v2-sregTM run on Y3RuZn3Ge2 (space group P-62m) finished: theoretical band gap = 0.00 eV
PBEsol run on AuMnS2 (gold manganese sulfide) (space group No. 15) finished: density of states within about 0.2 eV of the Fermi level = 0.427 states/eV per atom, spin polarisation near the Fermi level = -37.72 %, largest spin moment on one atom = 2.102 μB